DFT results

GaIn3SSe2Te [Cm] / DD-PBE0 / calculated energy band gap: 1.1 eV
lithium magnesium tin selenide (Li2MgSnSe4) [P2/m] / HSE06 / me*: 0.42 mₑ